GeSiCSn in #25, N atom occupying a C lattice site (next to 4 Sn), substituted fraction x = 1/8 / AM05 / density of states within about 0.4 eV of the Fermi level: 0.214 states/eV per atom
TiW in Pmmn, neutral W vacancy (next to 8 Ti and 6 W), 32-atom cell / HSE06 / density of states within about 0.4 eV of the Fermi level: 0.925 states/eV per atom
AlNiTe$_{2}$Br$_{2}$ in #2 / LDA / density of states within about 0.4 eV of the Fermi level: 0.356 states/eV per atom
La$_{3}$AuAl$_{3}$Si$_{2}$ in #157 / MS2 / density of states within about 0.4 eV of the Fermi level: 0.437 states/eV per atom
ordered Ba$_{0.25}$Sr$_{0.75}$Ir in #6 / optB88-vdW / density of states within about 0.4 eV of the Fermi level: 0.546 states/eV per atom
NbS$_{2}$ in #63 / rVV10 / density of states within about 0.4 eV of the Fermi level: 0.732 states/eV per atom
MoP$_{2}$ in #36, Ag atom occupying a Mo lattice site, substituted fraction x = 1/12 / HSE06 / density of states within about 0.4 eV of the Fermi level: 0.127 states/eV per atom
MnPd$_{5}$ in #38 / r²SCAN / density of states within about 0.4 eV of the Fermi level: 1.122 states/eV per atom / largest spin moment on one atom: 4.143 μB
Y$_{3}$IrNi$_{2}$Al$_{3}$ in #189 / OFR2 / density of states within about 0.4 eV of the Fermi level: 0.764 states/eV per atom
BaRuO$_{3}$ in #186, F atom occupying an O lattice site, 16.7% F substitution / LDA / density of states within about 0.4 eV of the Fermi level: 0.537 states/eV per atom
Ba5GaSi2 in I4/mcm, neutral Ba vacancy (13-fold site), 32-atom cell / HSE06 / density of states within about 0.4 eV of the Fermi level: 0.762 states/eV per atom
MoSi2-type Au$_{2}$Al, Cu atom occupying an Al lattice site, substituted fraction x = 1/9 / r²SCAN / density of states within about 0.4 eV of the Fermi level: 0.233 states/eV per atom
SrNiCuZn in #160, Mn atom occupying a Ni lattice site, substituted fraction x = 1/8 / WC / density of states within about 0.4 eV of the Fermi level: 0.540 states/eV per atom / spin polarisation near the Fermi level: -5.91 % / net spin moment of the cell: 3.801 μB / largest spin moment on one atom: 3.653 μB
L12 Pt3Ag in Pm-3m, Mg substituting for Pt, 1 in 24 / r²SCAN / density of states within about 0.4 eV of the Fermi level: 0.784 states/eV per atom
Zr$_{6}$VSb$_{2}$ in #157, neutral vacancy on the Zr sublattice (11-fold site), 27-atom supercell / r2SCAN+SOC (remark: doubtful: the average over energy may be far from the value at the Fermi level itself, and can even change the other way) / density of states within about 0.4 eV of the Fermi level: 0.870 states/eV per atom
Pd$_{3}$NiSb$_{8}$ in #148 / r²SCAN / density of states within about 0.4 eV of the Fermi level: 0.351 states/eV per atom
TiTa$_{2}$WN$_{4}$ in #156 / PBEsol / density of states within about 0.4 eV of the Fermi level: 0.249 states/eV per atom / shear modulus (Hill average): 239.5 GPa / Young's modulus (Hill average): 584.5 GPa / elastic constant C11: 657.4 GPa / elastic constant C12: 206.3 GPa / elastic constant C13: 153.0 GPa
Sc$_{4}$Te$_{4}$Se in #12, I atom occupying a Te lattice site (5-fold site), substituted fraction x = 1/12 / SOGGA / density of states within about 0.4 eV of the Fermi level: 0.486 states/eV per atom
YSc$_{3}$Zn$_{8}$ in #156, neutral antisite Zn on the Sc sublattice (next to 3 Sc, 1 Y and 12 Zn), 36-atom supercell / PBEsol / density of states within about 0.4 eV of the Fermi level: 0.711 states/eV per atom
Ti$_{2}$MoC$_{2}$Si in #186 / HSE06 / density of states within about 0.4 eV of the Fermi level: 0.256 states/eV per atom
Sc$_{4}$BBrCl$_{4}$ in #12, neutral vacancy on the Cl sublattice (4-fold site), 30-atom supercell / PBEsol / density of states within about 0.4 eV of the Fermi level: 0.462 states/eV per atom
Hf2Ta3NbC6 in P-1, neutral C interstitial, 24-atom cell / HSE03 / density of states within about 0.4 eV of the Fermi level: 0.249 states/eV per atom
RuCo$_{2}$Al$_{3}$ in #123, Mn atom occupying a Ru lattice site, substituted fraction x = 1/4 / HSE06 / density of states within about 0.4 eV of the Fermi level: 0.286 states/eV per atom / spin polarisation near the Fermi level: -10.25 % / net spin moment of the cell: 8.168 μB / largest spin moment on one atom: 3.856 μB
MgRh$_{2}$NiC in #123 / PBEsol (remark: doubtful: the average over energy may be far from the value at the Fermi level itself, and can even change the other way) / density of states within about 0.4 eV of the Fermi level: 0.405 states/eV per atom
Zr$_{3}$Ta$_{5}$C$_{8}$ in #12, neutral vacancy on the Ta sublattice (site 3 of 3), 48-atom supercell / HSE06 / density of states within about 0.4 eV of the Fermi level: 0.211 states/eV per atom
Ag$_{2}$Al in #8 / HSE06 / density of states within about 0.4 eV of the Fermi level: 0.235 states/eV per atom
Pt3Pd5 in R-3m, Au substituting for Pd (site 3 of 3), 1 in 20 / AM05 / density of states within about 0.4 eV of the Fermi level: 1.640 states/eV per atom
Sr$_{3}$TiAl$_{2}$O$_{9}$ in #164 / HSE06 / density of states within about 0.4 eV of the Fermi level: 0.405 states/eV per atom
Mg$_{4}$Pt$_{2}$PdAu in #166, neutral vacancy on the Mg sublattice (14-fold site), 32-atom supercell / TM / density of states within about 0.4 eV of the Fermi level: 0.359 states/eV per atom
PtAg$_{3}$ in #221, Lu atom occupying a Pt lattice site, substituted fraction x = 1/8 / SCAN / density of states within about 0.4 eV of the Fermi level: 0.314 states/eV per atom
TiPtS$_{3}$Se in #156 / rVV10 / density of states within about 0.4 eV of the Fermi level: 0.361 states/eV per atom
RhCu2 in P-3m1 / r²SCAN / density of states within about 0.4 eV of the Fermi level: 0.735 states/eV per atom